Calculated properties

PET-OMat-S (machine-learned potential) gives Nb$_2$SiN [P4/mmm, no. 123] a formation energy of -0.19 eV/atom.
PBE predicts that lanthanum silver oxysulfide [P3m1, no. 156] (+1.6% (0001) biaxial strain, out-of-plane dimension fixed) (remark: without LO-TO splitting) has a highest zone-center phonon frequency of 252 cm-1.
LDA predicts that dicobalt silicide [Fm-3m, no. 225] (antiferromagnetic order between adjacent (110) planes) has a largest spin moment on one atom of 0.000 μB.
LDA gives Co3Ni4Sn4 [P3m1] a density of states within about 0.4 eV of the Fermi level of 0.972 states/eV per atom and a largest spin moment on one atom of 0.009 μB.